Simulation summary

F₄K₂Pd (#123) | PET-MAD-S 1.6 (machine-learned potential) | elastic constant C44: 11.84 GPa | Poisson's ratio (Hill average): 0.274 | longitudinal speed of sound in a polycrystal: 3.559 km/s | transverse speed of sound in a polycrystal: 1.986 km/s | elastic Debye temperature: 250.8 K